compound	case	method	remark	net unpaired spin inside the atomic Voronoi polyhedron [electrons]
4H-SiC	complex of an oxygen dopant on a carbon site and a sulfur dopant on a carbon site (O_C–S_C), 4H polytype, charge +1, spin 1/2, on the hexagonal site of C and the hexagonal site of C, about C1 symmetry, nucleus: Si with 1 O at 1.77 Å and 3 C at 1.84 to 1.88 Å, 3.22 Å from the atom with the most spin	r²SCAN on HSE06 geometries	probably depends on the cell's size; sensitive to the k-mesh	0.012